Calculated properties

With r²SCAN, we obtain for O7 Sc5 in No. 12 a r2SCAN-calculated λ × mean-squared phonon energy of 654 meV² and a logarithmic average phonon frequency ω_log in r2SCAN of 39.8 meV.